Relaxed structures from a DFT study of these cases:
- a Si dangling bond (backed by three C) with added SH near the interface of Al2O3 on 4H-SiC(0001)
- a Si dangling bond (backed by three C) near the interface of Al2O3 on 4H-SiC(0001)

They can include metastable forms and reference structures, such as a clean host or a free molecule. Learned potentials proposed many of the starting structures, and made any amorphous part.

A periodic cell (Al50C75H4O81SSi75, charge +2), relaxed in HSE06:
286
Lattice="11.0974 0 0 -0.4268 11.0892 0 0.2194 0.2714 24.2736" pbc="T T T"
C 8.167 0.79 0.122
C 10.314 3.073 0.228
C 7.303 3.74 0.216
C 4.27 4.431 0.182
C 6.475 6.649 0.23
C 0.431 8.197 0.219
C 8.675 8.905 0.247
C 5.578 9.62 0.183
C 0.048 0.085 0.291
C 5.163 1.511 0.321
C 3.422 7.508 0.279
C 2.579 10.469 0.276
C 2.201 2.328 0.382
C 1.281 5.222 0.361
C 9.451 5.971 0.429
Si 6.474 0.258 0.804
Si 8.596 2.514 0.792
Si 5.597 3.264 0.845
Si 4.729 6.185 0.77
Si 6.887 8.395 0.789
Si 0.448 1.834 0.89
Si 7.722 5.443 0.904
Si 1.698 7.003 0.866
Si 3.913 9.203 0.904
Si 0.866 9.893 0.886
Si 8.992 10.675 0.851
Si 3.48 1.064 0.988
Si 2.625 4.048 1.006
Si 9.905 7.692 0.992
Si 10.697 4.733 1.052
C 6.463 0.295 2.725
C 8.593 2.52 2.726
C 4.729 6.225 2.709
C 6.901 8.438 2.712
C 3.466 1.056 2.833
C 0.484 1.802 2.784
C 5.595 3.269 2.751
C 7.726 5.471 2.791
C 1.745 6.965 2.775
C 9.875 7.706 2.846
C 3.885 9.204 2.78
C 0.908 9.924 2.78
C 9.017 10.666 2.753
C 2.611 4.025 2.852
C 10.713 4.742 2.885
Si 1.75 0.557 3.416
Si 9.863 1.301 3.387
Si 6.885 2.027 3.356
Si 3.906 2.788 3.429
Si 8.991 4.235 3.423
Si 6.011 4.997 3.381
Si 3.042 5.76 3.411
Si 8.153 7.206 3.401
Si 5.181 7.95 3.352
Si 2.183 8.691 3.407
Si 10.294 9.442 3.414
Si 7.311 10.162 3.37
Si 4.34 10.91 3.41
Si 0.904 3.511 3.456
Si 0.056 6.48 3.455
C 1.758 0.56 5.31
C 9.868 1.306 5.293
C 6.878 2.035 5.268
C 3.897 2.782 5.315
C 0.909 3.515 5.336
C 9.005 4.252 5.314
C 6.016 5.003 5.283
C 3.042 5.749 5.309
C 0.057 6.482 5.335
C 8.155 7.22 5.298
C 5.176 7.957 5.269
C 2.189 8.694 5.308
C 10.297 9.447 5.307
C 7.309 10.169 5.277
C 4.327 10.912 5.303
Si 6.461 0.312 5.905
Si 3.47 1.052 5.916
Si 0.479 1.788 5.925
Si 8.575 2.526 5.903
Si 5.61 3.276 5.9
Si 2.62 4.019 5.923
Si 10.72 4.753 5.923
Si 7.726 5.496 5.903
Si 4.75 6.241 5.911
Si 1.766 6.974 5.937
Si 9.864 7.72 5.916
Si 6.876 8.452 5.909
Si 3.9 9.188 5.918
Si 0.91 9.923 5.925
Si 9.009 10.671 5.91
C 6.456 0.315 7.803
C 3.47 1.055 7.808
C 0.483 1.791 7.827
C 8.571 2.533 7.797
C 5.612 3.282 7.79
C 2.623 4.019 7.82
C 10.726 4.76 7.817
C 7.738 5.506 7.792
C 4.752 6.246 7.807
C 1.768 6.969 7.832
C 9.868 7.726 7.804
C 6.875 8.459 7.807
C 3.897 9.196 7.826
C 0.914 9.917 7.819
C 9.007 10.676 7.807
Si 8.147 0.812 8.435
Si 5.183 1.555 8.411
Si 2.209 2.291 8.423
Si 10.273 3.029 8.383
Si 7.311 3.793 8.413
Si 4.34 4.517 8.414
Si 1.344 5.245 8.438
Si 9.44 6.008 8.411
Si 6.461 6.732 8.43
Si 0.479 8.193 8.446
Si 8.579 8.95 8.432
Si 10.724 11.136 8.418
Si 3.474 7.474 8.453
Si 5.604 9.687 8.46
Si 2.614 10.428 8.455
C 5.184 1.572 10.291
C 10.252 3.039 10.275
C 7.319 3.819 10.323
C 4.348 4.517 10.307
C 9.459 6.017 10.305
C 6.473 6.731 10.323
C 0.485 8.178 10.348
C 8.58 8.958 10.322
C 10.727 11.135 10.317
C 8.138 0.823 10.359
C 2.215 2.304 10.356
C 1.347 5.23 10.373
C 3.47 7.474 10.363
C 5.604 9.693 10.383
C 2.609 10.444 10.375
Si 0.444 1.805 10.743
Si 10.711 4.758 10.824
Si 8.548 2.554 10.884
Si 5.629 3.29 10.887
Si 2.667 4.038 10.935
Si 4.774 6.243 10.932
Si 9.005 10.674 10.909
Si 6.423 0.34 10.983
Si 3.504 1.081 10.958
Si 7.768 5.548 10.952
Si 1.772 6.956 10.973
Si 9.86 7.742 10.951
Si 6.882 8.442 10.991
Si 3.895 9.202 10.972
Si 0.911 9.89 10.974
H 4.768 6.208 12.424
O 10.518 4.684 12.513
O 9.106 10.715 12.545
O 6.244 0.468 12.637
O 3.674 1.204 12.64
O 8.46 2.654 12.565
O 5.659 3.229 12.564
O 2.916 4.129 12.609
O 8.002 5.633 12.617
O 1.845 6.867 12.642
O 9.74 7.836 12.618
O 6.915 8.262 12.588
O 3.805 9.323 12.62
O 0.865 9.611 12.614
S 0.894 2.025 12.791
H 0.172 4.712 13.126
Al 4.126 2.991 13.533
Al 8.945 4.308 13.494
Al 4.272 10.883 13.489
Al 8.108 7.468 13.579
Al 6.89 2.283 13.711
Al 2.005 8.471 13.72
Al 10.261 9.303 13.725
Al 9.61 0.796 13.87
O 10.685 2.322 13.867
Al 2.654 5.461 13.938
O 10.522 10.952 14.505
O 8.018 1.016 14.622
O 5.148 1.947 14.619
O 7.621 3.75 14.609
O 8.716 8.888 14.621
O 2.69 10.123 14.618
O 2.914 7.086 14.741
O 3.969 4.4 14.768
O 1.216 4.561 14.832
O 0.483 8.612 14.81
O 9.738 5.067 14.942
Al 1.129 11.047 15.012
O 5.144 10.486 15.132
O 2.089 1.642 15.249
Al 0.808 2.808 15.222
O 7.663 6.769 15.211
Al 7.879 5.09 15.802
Al 6.679 11.185 15.805
Al 0.065 5.466 15.956
Al 3.825 9.6 16.083
Al 4.714 1.373 16.236
Al 8.151 8.365 16.236
O 10.803 2.318 16.547
Al 4.484 4.399 16.462
Al 2.851 7.148 16.505
O 0.972 6.817 16.647
Al 0.377 8.559 16.663
O 0.554 10.621 16.688
O 6.287 4.393 16.809
O 4.537 8.001 16.822
O 6.393 1.386 16.873
O 2.305 8.852 16.861
O 7.374 9.999 16.885
O 3.472 11.102 17.031
O 4.107 2.782 17.167
O 9.695 8.371 17.175
O 9.025 5.136 17.265
O 3.276 5.523 17.265
O 0.425 4.565 17.521
Al 0.209 0.951 17.614
Al 10.032 3.554 17.74
O 7.285 7.422 17.679
Al 6.818 2.905 17.763
Al 1.915 10.426 17.886
O 8.517 2.679 18.131
Al 5.633 7.777 18.214
Al 8.694 6.533 18.347
O 1.85 1.098 18.366
Al 1.883 5.147 18.393
O 9.624 11.187 18.539
Al 3.288 2.105 18.59
O 0.58 9.028 18.632
Al 7.137 10.291 18.688
O 5.544 9.479 18.878
Al 9.905 9.082 19.034
O 10.69 2.533 19.146
O 2.381 3.544 19.199
Al 9.133 1.437 19.403
O 6.135 3.464 19.388
O 2.696 9.981 19.366
O 7.389 0.796 19.506
O 4.604 1.183 19.489
O 5.365 6.462 19.513
O 9.848 7.245 19.456
O 8.173 9.253 19.614
O 8.151 5.515 19.713
O 1.678 6.398 19.663
Al 4.311 10.459 19.683
Al 6.495 5.132 19.943
Al 1.77 8.395 19.857
Al 1.019 2.816 20.111
Al 5.852 2.084 20.513
O 3.358 8.098 20.622
Al 9.431 6.277 20.933
O 10.188 9.718 20.93
O 1.511 1.353 21.043
Al 4.427 6.878 21.07
O 9.611 1.179 21.196
O 0.657 4.156 21.178
Al 1.504 5.786 21.42
Al 8.513 9.173 21.42
O 4.504 10.307 21.441
Al 11.14 0.262 21.506
O 1.351 9.082 21.531
O 4.387 2.551 21.622
O 3.415 5.457 21.6
O 11.032 6.824 21.743
O 8.284 7.385 21.72
O 7.183 2.331 21.792
O 6.463 5.149 21.772
O 5.728 7.868 21.855
O 9.244 4.681 22.006
Al 3.017 9.319 22.05
O 7.266 10.354 21.964
Al 2.952 1.43 22.155
Al 8.249 0.94 22.381
Al 7.654 3.953 22.524
Al 5.748 9.586 22.494
Al 3.912 4.063 22.636
Al 6.885 6.78 22.578
Al 0.003 8.491 22.557
Al 10.836 4.201 22.739
O 2.752 10.952 23.05
O 3.532 8.049 23.141
O 9.372 9.141 23.121
O 0.386 0.372 23.152
O 2.59 2.81 23.199
O 1.232 5.239 23.22
H 5.354 1.776 23.502
H 9.721 6.288 23.615

A periodic cell (Al50C75H4O81SSi75, charge +1, net moment 1 μB), relaxed in HSE06:
286
Lattice="11.0974 0 0 -0.4268 11.0892 0 0.2194 0.2714 24.2736" pbc="T T T"
C 8.168 0.788 0.127
C 10.318 3.075 0.227
C 7.307 3.739 0.215
C 4.275 4.43 0.18
C 6.478 6.648 0.229
C 0.429 8.199 0.213
C 5.578 9.618 0.186
C 0.049 0.081 0.288
C 5.168 1.51 0.319
C 3.423 7.51 0.281
C 8.671 8.903 0.254
C 2.58 10.472 0.273
C 2.207 2.329 0.374
C 1.284 5.228 0.368
C 9.454 5.971 0.429
Si 6.477 0.256 0.805
Si 8.6 2.513 0.791
Si 5.602 3.263 0.843
Si 4.732 6.184 0.768
Si 6.887 8.393 0.792
Si 0.452 1.832 0.881
Si 7.725 5.442 0.902
Si 1.698 7.008 0.867
Si 3.914 9.204 0.904
Si 0.868 9.891 0.884
Si 8.994 10.673 0.854
Si 3.484 1.065 0.983
Si 2.629 4.049 1.001
Si 9.907 7.693 0.991
Si 10.701 4.734 1.054
C 6.468 0.292 2.724
C 8.599 2.518 2.724
C 5.603 3.267 2.749
C 4.736 6.223 2.707
C 6.906 8.435 2.713
C 3.473 1.054 2.827
C 0.49 1.799 2.776
C 2.617 4.023 2.847
C 7.732 5.468 2.789
C 1.75 6.965 2.774
C 9.88 7.703 2.845
C 3.89 9.202 2.779
C 0.914 9.921 2.776
C 9.022 10.663 2.754
C 10.718 4.739 2.885
Si 1.756 0.554 3.41
Si 9.869 1.298 3.384
Si 6.892 2.024 3.356
Si 3.913 2.787 3.424
Si 8.996 4.231 3.424
Si 6.018 4.995 3.381
Si 3.048 5.759 3.408
Si 8.16 7.202 3.403
Si 5.186 7.947 3.353
Si 2.189 8.689 3.406
Si 10.3 9.438 3.412
Si 7.316 10.158 3.371
Si 4.346 10.907 3.407
Si 0.91 3.508 3.451
Si 0.062 6.478 3.455
C 1.767 0.556 5.3
C 9.876 1.3 5.287
C 6.887 2.028 5.265
C 3.908 2.779 5.307
C 0.918 3.512 5.328
C 9.013 4.246 5.313
C 6.027 4.999 5.283
C 3.053 5.749 5.302
C 0.066 6.477 5.333
C 8.164 7.213 5.298
C 5.185 7.952 5.268
C 2.198 8.69 5.302
C 10.306 9.441 5.303
C 7.316 10.162 5.275
C 4.336 10.906 5.295
Si 6.469 0.304 5.904
Si 3.481 1.047 5.906
Si 0.487 1.784 5.916
Si 8.583 2.52 5.905
Si 5.62 3.271 5.901
Si 2.631 4.019 5.913
Si 10.728 4.748 5.924
Si 7.736 5.489 5.91
Si 4.761 6.237 5.914
Si 1.775 6.971 5.935
Si 9.873 7.714 5.919
Si 6.886 8.444 5.913
Si 3.909 9.182 5.917
Si 0.919 9.919 5.92
Si 9.017 10.665 5.906
C 6.464 0.303 7.797
C 3.486 1.048 7.789
C 0.496 1.785 7.807
C 8.581 2.522 7.795
C 5.627 3.276 7.789
C 2.638 4.021 7.799
C 10.735 4.751 7.814
C 7.753 5.496 7.797
C 4.767 6.24 7.808
C 1.778 6.965 7.824
C 9.879 7.719 7.805
C 6.887 8.446 7.81
C 3.907 9.188 7.82
C 0.925 9.913 7.807
C 9.017 10.667 7.796
Si 8.155 0.797 8.431
Si 5.195 1.548 8.406
Si 2.226 2.291 8.392
Si 10.286 3.015 8.382
Si 7.326 3.784 8.425
Si 4.352 4.511 8.413
Si 1.356 5.24 8.429
Si 9.453 6.001 8.423
Si 6.479 6.718 8.446
Si 0.49 8.19 8.444
Si 8.591 8.944 8.437
Si 2.625 10.424 8.445
Si 10.733 11.131 8.406
Si 3.485 7.465 8.451
Si 5.614 9.673 8.462
C 8.137 0.797 10.341
C 5.198 1.564 10.281
C 2.246 2.312 10.293
C 10.268 3.015 10.267
C 7.339 3.804 10.336
C 4.362 4.51 10.305
C 1.355 5.225 10.35
C 9.477 6.014 10.319
C 6.499 6.704 10.339
C 0.498 8.181 10.34
C 8.593 8.954 10.323
C 10.735 11.132 10.292
C 3.478 7.462 10.356
C 5.611 9.667 10.38
C 2.621 10.444 10.358
Si 0.491 1.793 10.732
Si 10.717 4.744 10.813
Si 3.512 1.086 10.94
Si 8.556 2.519 10.883
Si 5.643 3.28 10.889
Si 2.673 4.034 10.914
Si 4.789 6.235 10.936
Si 9.015 10.675 10.913
Si 6.42 0.314 10.981
Si 7.806 5.521 11.012
Si 1.773 6.951 10.967
Si 9.877 7.747 10.964
Si 6.9 8.42 11
Si 3.895 9.19 10.965
Si 0.917 9.901 10.958
H 4.771 6.203 12.426
O 10.628 4.609 12.502
O 6.196 0.41 12.618
O 3.67 1.216 12.62
O 8.438 2.53 12.552
O 5.651 3.228 12.566
O 2.872 4.116 12.594
O 1.827 6.891 12.629
O 9.757 7.876 12.621
O 6.945 8.217 12.591
O 3.771 9.304 12.612
O 0.86 9.67 12.597
O 9.106 10.751 12.553
S 0.939 1.889 12.749
O 8.106 5.579 12.657
H 0.221 3.972 12.785
Al 4.102 3.001 13.524
Al 4.24 10.872 13.487
Al 9.153 4.137 13.637
Al 8.143 7.413 13.59
Al 6.874 2.315 13.74
Al 1.992 8.51 13.691
Al 10.165 9.428 13.712
Al 9.553 1.008 13.818
Al 2.572 5.448 13.952
O 10.239 2.651 14.21
O 10.406 11.08 14.536
O 7.932 1.014 14.599
O 5.116 1.967 14.62
O 7.645 3.751 14.62
O 8.704 8.869 14.626
O 2.69 10.146 14.605
O 3.938 4.415 14.745
O 2.865 7.097 14.729
O 0.471 8.797 14.796
O 1.225 4.534 14.914
O 9.713 5.227 14.988
Al 1.045 11.002 14.983
O 5.116 10.494 15.141
O 1.994 1.602 15.243
Al 0.688 2.768 15.168
O 7.588 6.8 15.23
Al 7.872 5.123 15.767
Al 6.65 11.196 15.805
Al 0.08 5.478 15.956
Al 3.796 9.617 16.079
Al 4.68 1.381 16.232
Al 8.123 8.375 16.237
Al 4.428 4.402 16.446
Al 2.811 7.164 16.491
O 0.935 6.877 16.588
Al 0.344 8.605 16.641
O 10.861 2.366 16.676
O 0.521 10.606 16.698
O 6.221 4.399 16.786
O 4.508 8.008 16.824
O 6.355 1.395 16.881
O 2.285 8.872 16.86
O 7.347 10.015 16.895
O 3.446 11.114 17.044
O 4.049 2.784 17.154
O 9.673 8.424 17.176
O 8.903 5.091 17.297
O 3.223 5.535 17.261
Al 0.199 0.925 17.593
O 0.336 4.677 17.598
Al 6.802 2.936 17.723
O 7.267 7.439 17.704
Al 10 3.573 17.784
Al 1.896 10.426 17.889
O 8.484 2.651 18.122
Al 5.607 7.782 18.208
O 1.813 1.082 18.397
Al 1.851 5.151 18.41
Al 8.636 6.494 18.36
Al 3.25 2.099 18.579
O 0.564 9.027 18.649
O 9.612 11.228 18.566
Al 7.12 10.305 18.695
O 5.533 9.481 18.886
Al 9.886 9.053 19.017
O 2.345 3.542 19.196
O 10.597 2.631 19.263
Al 9.116 1.467 19.422
O 6.124 3.461 19.375
O 9.812 7.226 19.438
O 2.687 9.973 19.366
O 4.574 1.183 19.488
O 5.346 6.458 19.514
O 7.346 0.805 19.551
O 8.169 9.278 19.623
O 1.678 6.413 19.678
Al 4.296 10.465 19.677
O 8.12 5.507 19.752
Al 6.463 5.117 19.948
Al 1.764 8.398 19.859
Al 0.989 2.83 20.128
Al 5.884 2.052 20.474
O 3.353 8.102 20.632
Al 9.42 6.278 20.933
O 10.188 9.693 20.955
O 1.498 1.364 21.056
Al 4.421 6.879 21.067
O 9.597 1.151 21.215
O 0.675 4.174 21.205
Al 1.503 5.801 21.43
Al 8.502 9.177 21.424
O 4.499 10.31 21.438
Al 11.135 0.255 21.502
O 1.353 9.089 21.535
O 4.404 2.547 21.618
O 3.417 5.46 21.608
O 11.02 6.835 21.738
O 8.276 7.389 21.722
O 7.188 2.334 21.794
O 6.441 5.143 21.783
O 5.722 7.865 21.857
O 9.24 4.689 22.015
Al 3.015 9.324 22.049
O 7.254 10.35 21.977
Al 2.964 1.438 22.139
Al 8.24 0.935 22.388
Al 7.651 3.952 22.52
Al -0.014 8.513 22.54
Al 5.736 9.583 22.494
Al 3.933 4.059 22.626
Al 6.878 6.777 22.575
Al 10.835 4.218 22.744
O 2.755 10.96 23.048
O 3.537 8.061 23.146
O 9.356 9.137 23.131
O 0.382 0.337 23.151
O 2.601 2.815 23.194
O 1.226 5.263 23.231
H 5.362 1.776 23.499
H 9.726 6.292 23.615

A periodic cell (Al50C75H4O81SSi75), relaxed in HSE06:
286
Lattice="11.0974 0 0 -0.4268 11.0892 0 0.2194 0.2714 24.2736" pbc="T T T"
C 8.171 0.79 0.127
C 10.323 3.079 0.225
C 7.311 3.742 0.212
C 4.28 4.433 0.178
C 6.482 6.651 0.227
C 0.431 8.203 0.208
C 5.58 9.62 0.186
C 0.052 0.082 0.287
C 5.172 1.514 0.316
C 3.428 7.514 0.284
C 8.672 8.906 0.257
C 2.584 10.476 0.27
C 2.212 2.333 0.37
C 1.289 5.234 0.37
C 9.459 5.974 0.426
Si 6.481 0.259 0.805
Si 8.604 2.516 0.79
Si 5.606 3.267 0.843
Si 4.737 6.187 0.769
Si 6.89 8.396 0.794
Si 0.457 1.835 0.878
Si 7.73 5.445 0.901
Si 1.7 7.013 0.867
Si 3.917 9.208 0.906
Si 0.871 9.894 0.882
Si 8.997 10.675 0.855
Si 3.488 1.069 0.981
Si 2.634 4.052 0.999
Si 9.911 7.696 0.989
Si 10.705 4.738 1.054
C 6.472 0.296 2.721
C 8.603 2.522 2.72
C 5.607 3.27 2.746
C 4.74 6.226 2.704
C 6.909 8.437 2.712
C 3.477 1.058 2.823
C 0.494 1.803 2.771
C 2.621 4.027 2.843
C 7.736 5.471 2.786
C 1.753 6.969 2.771
C 9.884 7.706 2.842
C 3.894 9.206 2.777
C 0.918 9.924 2.772
C 9.026 10.667 2.752
C 10.721 4.743 2.883
Si 1.761 0.558 3.408
Si 9.873 1.303 3.384
Si 6.896 2.028 3.356
Si 3.918 2.792 3.425
Si 9 4.235 3.425
Si 6.023 4.998 3.382
Si 3.052 5.764 3.407
Si 8.164 7.204 3.403
Si 5.19 7.95 3.353
Si 2.192 8.693 3.406
Si 10.304 9.442 3.411
Si 7.32 10.162 3.37
Si 4.35 10.911 3.406
Si 0.915 3.512 3.45
Si 0.066 6.482 3.455
C 1.771 0.56 5.293
C 9.88 1.306 5.282
C 6.891 2.034 5.262
C 3.914 2.785 5.304
C 0.922 3.517 5.323
C 9.016 4.25 5.309
C 6.032 5.004 5.28
C 3.057 5.754 5.296
C 0.069 6.482 5.328
C 8.169 7.216 5.294
C 5.189 7.955 5.262
C 2.201 8.693 5.297
C 10.309 9.444 5.298
C 7.32 10.166 5.269
C 4.342 10.909 5.288
Si 6.474 0.309 5.902
Si 3.487 1.052 5.901
Si 0.492 1.789 5.916
Si 8.587 2.526 5.908
Si 5.626 3.277 5.905
Si 2.634 4.027 5.915
Si 10.731 4.753 5.927
Si 7.741 5.493 5.916
Si 4.764 6.24 5.914
Si 1.777 6.973 5.937
Si 9.877 7.717 5.921
Si 6.89 8.448 5.91
Si 3.912 9.185 5.912
Si 0.923 9.923 5.916
Si 9.021 10.67 5.904
C 6.47 0.307 7.789
C 3.495 1.053 7.775
C 0.503 1.791 7.799
C 8.584 2.528 7.792
C 5.634 3.284 7.791
C 2.64 4.031 7.792
C 10.736 4.758 7.804
C 7.757 5.501 7.798
C 4.769 6.243 7.802
C 1.778 6.965 7.821
C 9.881 7.722 7.798
C 6.891 8.451 7.798
C 3.909 9.189 7.807
C 0.931 9.916 7.797
C 9.021 10.672 7.787
Si 8.162 0.802 8.433
Si 5.203 1.554 8.403
Si 2.24 2.301 8.383
Si 10.29 3.029 8.385
Si 7.336 3.791 8.442
Si 4.353 4.515 8.418
Si 1.347 5.24 8.447
Si 9.46 6.004 8.44
Si 6.481 6.725 8.444
Si 3.484 7.466 8.448
Si 0.491 8.192 8.441
Si 8.596 8.948 8.434
Si 5.616 9.676 8.45
Si 2.632 10.43 8.433
Si 10.738 11.135 8.398
C 8.142 0.797 10.335
C 5.209 1.57 10.274
C 2.256 2.315 10.263
C 10.277 3.019 10.25
C 4.361 4.511 10.309
C 9.482 6.021 10.318
C 6.491 6.72 10.326
C 3.473 7.462 10.346
C 0.497 8.183 10.333
C 8.593 8.96 10.312
C 2.63 10.449 10.338
C 10.745 11.132 10.279
C 7.356 3.812 10.359
C 1.343 5.222 10.359
C 5.605 9.669 10.354
Si 0.508 1.809 10.671
Si 3.523 1.095 10.922
Si 8.583 2.516 10.898
Si 5.655 3.285 10.892
Si 2.66 4.033 10.915
Si 10.701 4.732 10.937
Si 4.789 6.24 10.931
Si 3.895 9.188 10.95
Si 0.927 9.897 10.931
Si 9.02 10.675 10.919
Si 6.422 0.307 10.972
Si 7.809 5.559 11.025
Si 1.766 6.943 10.96
Si 9.872 7.747 10.967
Si 6.895 8.437 10.988
H 4.768 6.208 12.419
O 10.559 4.566 12.516
O 6.175 0.356 12.594
O 3.661 1.206 12.606
O 8.484 2.459 12.565
O 5.66 3.219 12.566
O 2.85 4.08 12.595
O 1.818 6.904 12.621
O 9.75 7.92 12.617
O 6.92 8.286 12.582
O 3.76 9.292 12.598
O 0.901 9.711 12.577
O 9.098 10.735 12.556
H 1.469 0.779 12.694
S 0.686 1.863 12.737
O 8.023 5.713 12.657
Al 4.099 2.99 13.515
Al 4.243 10.859 13.471
Al 8.094 7.417 13.57
Al 9.309 4.174 13.703
Al 2.004 8.515 13.668
Al 10.086 9.468 13.711
Al 9.583 1.12 13.783
Al 6.923 2.381 13.757
Al 2.521 5.414 13.947
O 10.107 2.733 14.475
O 7.923 1.039 14.584
O 5.122 1.982 14.621
O 7.662 3.837 14.57
O 8.669 8.866 14.63
O 2.703 10.126 14.605
O 10.355 11.088 14.566
O 3.916 4.405 14.734
O 2.844 7.08 14.72
O 0.47 8.865 14.789
O 1.226 4.525 14.972
O 9.706 5.375 15.019
Al 0.997 10.927 14.998
O 5.116 10.511 15.146
O 1.934 1.546 15.157
Al 0.652 2.757 15.168
O 7.521 6.837 15.243
Al 7.879 5.169 15.736
Al 6.667 11.208 15.785
Al 0.085 5.496 15.966
Al 3.799 9.617 16.07
Al 4.697 1.366 16.221
Al 8.107 8.375 16.235
Al 4.408 4.385 16.429
Al 2.81 7.16 16.478
O 0.938 6.896 16.586
Al 0.339 8.608 16.636
O 0.518 10.585 16.725
O 10.967 2.381 16.777
O 6.192 4.387 16.774
O 4.51 8.004 16.818
O 6.362 1.396 16.886
O 2.291 8.87 16.862
O 7.343 10.023 16.897
O 3.45 11.109 17.049
O 4.023 2.764 17.135
O 9.669 8.435 17.174
O 8.847 5.057 17.304
O 3.213 5.53 17.261
Al 0.218 0.899 17.61
O 0.291 4.732 17.639
Al 6.817 2.948 17.697
O 7.269 7.442 17.725
Al 10.003 3.566 17.798
Al 1.912 10.409 17.894
O 8.491 2.622 18.109
Al 5.605 7.777 18.202
O 1.824 1.051 18.425
Al 1.84 5.153 18.409
Al 8.624 6.467 18.359
Al 3.245 2.088 18.569
O 9.627 11.234 18.595
O 0.565 9.013 18.664
Al 7.119 10.306 18.691
O 5.536 9.473 18.891
Al 9.884 9.035 19.008
O 2.332 3.534 19.184
O 10.559 2.671 19.327
Al 9.118 1.472 19.432
O 6.136 3.454 19.366
O 9.803 7.214 19.429
O 2.701 9.951 19.369
O 4.573 1.179 19.489
O 5.346 6.45 19.514
O 7.34 0.801 19.568
O 8.175 9.288 19.626
O 1.684 6.411 19.685
Al 4.302 10.465 19.674
O 8.119 5.497 19.766
Al 6.461 5.108 19.945
Al 1.768 8.388 19.863
Al 0.982 2.837 20.135
Al 5.903 2.039 20.455
O 3.35 8.088 20.648
Al 9.423 6.276 20.93
O 10.194 9.678 20.971
O 1.496 1.369 21.063
Al 4.428 6.871 21.063
O 9.595 1.132 21.226
O 0.692 4.18 21.217
Al 1.512 5.806 21.433
Al 8.502 9.178 21.424
O 4.503 10.304 21.436
Al 11.137 0.249 21.501
O 1.359 9.095 21.537
O 4.415 2.545 21.615
O 3.425 5.456 21.611
O 11.022 6.84 21.734
O 8.279 7.387 21.72
O 7.196 2.334 21.793
O 6.44 5.138 21.784
O 5.725 7.859 21.855
O 9.246 4.691 22.019
Al 3.019 9.324 22.047
O 7.251 10.344 21.983
Al 2.972 1.441 22.133
Al 8.238 0.93 22.392
Al 7.656 3.95 22.518
Al -0.018 8.524 22.53
Al 5.734 9.576 22.497
Al 3.946 4.056 22.624
Al 6.883 6.773 22.573
Al 10.841 4.226 22.746
O 2.762 10.965 23.046
O 0.387 0.323 23.15
O 9.35 9.136 23.135
O 2.61 2.817 23.19
O 1.229 5.274 23.235
O 3.548 8.072 23.152
H 5.367 1.78 23.497
H 9.731 6.296 23.612
